First-principles data

formula  symmetry  system  measured  theory  result
Al2O3  R-3  -3% biaxial strain in the (0001) plane  unstrained Al2O3 (α, R-3c): band gap = 8.8 eV (300 K)  mBJ  calculated band gap 8.1 eV
ScY₂Al₂N₅  C2/m  -  -  PET-OMat-S (machine-learned potential)  shear modulus (Hill average) 88.70 GPa; Young's modulus (Hill average) 223.1 GPa; Poisson's ratio (Hill average) 0.258; longitudinal speed of sound in a polycrystal 7.553 km/s; transverse speed of sound in a polycrystal 4.315 km/s; elastic Debye temperature 622.0 K